DFT results

ZrGaZn2 (I4/mmm) was studied in DFT-PBEsol, where its ΔH$_{f}$ equals -0.25 eV atom⁻¹.
Ti4CSb2N (P-3m1) was studied in DFT-r2SCAN, where its ΔH$_{f}$ equals -0.98 eV atom⁻¹.
HfTaRh$_{6}$ (P4/mmm) was studied in BLYP, where its ΔH$_{f}$ equals -0.68 eV atom⁻¹.
Within MS-B86bl, Cd$_{3}$Zn$_{3}$S$_{2}$Se$_{4}$ (P3m1) is found to have a ΔH$_{f}$ of -0.57 eV atom⁻¹.
Na$_{2}$In$_{3}$Br$_{5}$ (C2/m) was studied in WC (remark: doubtful: it includes the strain energy of another functional's geometry), where its ΔH$_{f}$ equals -1.06 eV atom⁻¹.
Hf$_{2}$Zr$_{3}$MoN$_{6}$ (P-62m) was studied in DFT-r2SCAN, where its ΔH$_{f}$ equals -1.63 eV atom⁻¹.
Within DFT-PBEsol, Cs$_{4}$AuBr$_{3}$ (Cmmm) is found to have a ΔH$_{f}$ of -1.46 eV atom⁻¹.
ScCuOTe (P4/nmm) was studied in SCAN+rVV10, where its ΔH$_{f}$ equals -1.88 eV atom⁻¹.
Zr$_{5}$VAu$_{2}$ (P-4m2) was studied in r2SCAN+D3(BJ) (remark: not the ground state), where its ΔH$_{f}$ equals -0.33 eV atom⁻¹.
Within DFT-PBEsol, Y$_{2}$Au$_{2}$Zn (Cmmm) is found to have a ΔH$_{f}$ of -0.67 eV atom⁻¹.
BaAl$_{2}$Se$_{4}$ (I4/m) was studied in SCAN (remark: doubtful: it includes the strain energy of another functional's geometry), where its ΔH$_{f}$ equals -1.44 eV atom⁻¹.
Within RPA@r2SCAN, W2V4C5Si (P3m1) is found to have a ΔH$_{f}$ of -0.14 eV atom⁻¹.